Calculated properties

1. Ni2InSn3 (Pn-3m, #224): DFT (r2SCAN) density of states within about 0.4 eV of the Fermi energy 0.332 states/eV per atom